Calculated properties

- rhombohedral Al2 Ga1 Lu4 O12 Sc1 [R3]: r2SCAN+rVV10 volume 11.4 Å³ per atom